Computed values

GaSnO3 (R-3, No. 148); DFT-r2SCAN; formation energy -1.61 eV per atom